Computed values

RbNpSn2Br8 [P2/m, #10] by r²SCAN+rVV10 → mean electron mass 2.20 electron masses
Rb2CuAuH6 [I4/mmm, #139] by r2SCAN meta-GGA → mean electron mass 0.63 electron masses
C18H6Br2N2O2 [P21/c, #14] by r²SCAN+rVV10 → mean electron mass 4.40 electron masses
Sr4Fe3MoO12 [P4/mmm] by r²SCAN+U → mean electron mass 0.96 electron masses
SbAsP2 [Cm, #8] by r²SCAN+rVV10 → mean electron mass 0.28 electron masses
Ba2SrU3N8 [R3m, #160] by r2SCAN meta-GGA → mean electron mass 22.00 electron masses
Fr2NpS4 [I4/mmm] by r²SCAN+rVV10 → mean electron mass 4.40 electron masses
Ba2Cu2PuSe5 [C2/m, #12] by r²SCAN+rVV10 → mean electron mass 16.00 electron masses
Ba2Zn2As3 [C2/m, #12] by r²SCAN+rVV10 → mean electron mass 0.43 electron masses
LiMnO(PO4) [P-1, #2] by r²SCAN+U → mean electron mass 2.90 electron masses
FrRbSeO3 [P-3m1, #164] by r2SCAN meta-GGA → mean electron mass 2.00 electron masses
NaLiO2 [P63/mmc] by r2SCAN meta-GGA → mean electron mass 0.62 electron masses
InTaO4 [Cmmm, #65] by r2SCAN meta-GGA → mean electron mass 0.80 electron masses
Zn2TiWO6 [R3, #146] by r²SCAN+U → mean electron mass 2.20 electron masses
Rb2MgAt4 [I4/mmm] by r²SCAN+rVV10 → mean electron mass 0.31 electron masses
PaNF [R-3m, #166] by r2SCAN meta-GGA → mean electron mass 8.70 electron masses